{"formula": "orthorhombic Al5 Ti3", "sg": "Fmm2", "xc": "OFR2", "near-Fermi-level density of states (DOS, window half-width ≈ 0.2 eV) [states/eV per atom]": 0.911}
{"formula": "Mg4IrPdGe2", "sg": "P-6m2", "xc": "DFT (PBEsol)", "near-Fermi-level density of states (DOS, window half-width ≈ 0.2 eV) [states/eV per atom]": 0.175, "Voigt–Reuss–Hill shear modulus [GPa]": 57.18, "isotropic Young's modulus in the Voigt–Reuss–Hill (VRH) scheme [GPa]": 143.4, "C11 [GPa]": 211.7, "C12 [GPa]": 106.9, "C13 [GPa]": 31.34}
{"formula": "orthorhombic C1 N2 Nb3 W1", "sg": "Imm2", "xc": "DFT-LDA", "near-Fermi-level density of states (DOS, window half-width ≈ 0.2 eV) [states/eV per atom]": 0.366}
{"formula": "rhombohedral ordered Sn0.9Si0.1", "sg": "R3m", "case": "+1% biaxial strain parallel to (0001)", "xc": "DFT (PBEsol)", "near-Fermi-level density of states (DOS, window half-width ≈ 0.2 eV) [states/eV per atom]": 0.077, "strain energy [meV atom⁻¹]": 1.920, "average in-plane stress (tensile positive) [GPa]": 0.910}
{"formula": "tetragonal Bi1 La2 O2", "sg": "I4/mmm", "case": "+3.38% shear deformation between [001] and [100]", "xc": "DFT (PBEsol)", "near-Fermi-level density of states (DOS, window half-width ≈ 0.2 eV) [states/eV per atom]": 0.157, "strain energy [meV atom⁻¹]": 2.058, "shear stress [GPa]": 0.853}
{"formula": "tetragonal In1 Nb5", "sg": "P4/mmm", "case": "+2.4% biaxial strain parallel to (001)", "xc": "TM", "near-Fermi-level density of states (DOS, window half-width ≈ 0.2 eV) [states/eV per atom]": 0.758, "strain energy [meV atom⁻¹]": 15.70, "average in-plane stress (tensile positive) [GPa]": 6.154}
{"formula": "Ta2NbSi", "sg": "Ama2", "xc": "HISS", "near-Fermi-level density of states (DOS, window half-width ≈ 0.2 eV) [states/eV per atom]": 0.820}
{"formula": "tetragonal copper monoxide", "sg": "P42/mmc", "case": "-2.4% [100] uniaxial strain", "xc": "HSE06 hybrid DFT", "near-Fermi-level density of states (DOS, window half-width ≈ 0.2 eV) [states/eV per atom]": 0.368, "average v_F [10⁵ m/s]": 4.029, "strain energy [meV atom⁻¹]": 2.415, "σ_uniaxial (tensile > 0) [GPa]": -3.071}
{"formula": "PtAgCuAl", "sg": "P42/mmc", "xc": "AM05+SOC", "near-Fermi-level density of states (DOS, window half-width ≈ 0.2 eV) [states/eV per atom]": 0.392}
{"formula": "hexagonal Ag1 Au1 Sr1", "sg": "P-6m2", "xc": "mBEEF", "near-Fermi-level density of states (DOS, window half-width ≈ 0.2 eV) [states/eV per atom]": 0.331, "average v_F [10⁵ m/s]": 7.623}
{"formula": "orthorhombic Ge1 Hf1", "sg": "Pnma", "xc": "r2SCAN meta-GGA", "near-Fermi-level density of states (DOS, window half-width ≈ 0.2 eV) [states/eV per atom]": 0.201}
{"formula": "tetragonal Au1 Hf1 Mn1 Ti1", "sg": "P4mm", "case": "fixed HfTiMnNi cell", "xc": "OFR2", "near-Fermi-level density of states (DOS, window half-width ≈ 0.2 eV) [states/eV per atom]": 0.729, "average v_F [10⁵ m/s]": 3.621}
{"formula": "IrWO5", "sg": "Amm2", "xc": "HSE06 hybrid DFT", "near-Fermi-level density of states (DOS, window half-width ≈ 0.2 eV) [states/eV per atom]": 0.185}
{"formula": "tetragonal Lu1 Mn2 Si2", "sg": "I4/mmm", "xc": "r2SCAN meta-GGA", "near-Fermi-level density of states (DOS, window half-width ≈ 0.2 eV) [states/eV per atom]": 0.522, "near-E_F spin polarization [%]": -28.61, "largest atomic spin magnetic moment [μ_B]": 2.331}
{"formula": "rhombohedral zirconium(IV) telluride", "sg": "R-3m", "case": "-2.4% [11-20] uniaxial strain", "xc": "DFT-LDA", "near-Fermi-level density of states (DOS, window half-width ≈ 0.2 eV) [states/eV per atom]": 0.312, "average v_F [10⁵ m/s]": 4.990}
{"formula": "monoclinic Se4 Sn2 Te2 V1", "sg": "C2/m", "case": "fixed VPt2Se4Te2 cell", "xc": "TPSS", "near-Fermi-level density of states (DOS, window half-width ≈ 0.2 eV) [states/eV per atom]": 0.555, "near-E_F spin polarization [%]": 28.91, "largest atomic spin magnetic moment [μ_B]": 1.584}